First-principles data

| formula | symmetry | method | remark | net moment [μB/atom] | lab value |
|---|---|---|---|---|---|
| TiGaSc₂O₆ | R3̄ | DFT-HSE06 | - | 0.00 | - |
| ScB | I4₁/amd | DFT-r2SCAN | - | 0.00 | - |
| SnLa₃ | Pm3̄m | DFT-r2SCAN | the magnetic order is undecided | 0.20 | - |
| Fe₃O₄ | R3̄ | r2SCAN+U | - | 0.00 | Fe3O4 (Fd-3m): saturation moment per atom = 0.586 μB (approximate) |
| SnMnS₂ | Pm | r2SCAN+rVV10 | - | 0.00 | - |
| LaAl2 | Cmmm | DFT-r2SCAN | - | 0.00 | - |
| TiMnNi₂O₆ | R3 | r2SCAN+U | - | 0.10 | - |
| Ti₂Hf₃N₆ | C2/m | DFT-r2SCAN | - | 0.00 | - |
| Mn₃Zr₂Ge | P6₃/mmc | DFT-r2SCAN | - | 0.00 | - |
| SrMg2Fe2Cu2P4 | I4mm | DFT-PBEsol | - | 0.00 | - |
| cubic FeCsO₂ | - | r2SCAN+U | - | 0.00 | - |
| Ga₂GeSb | I4̄2d | DFT-r2SCAN | - | 0.00 | - |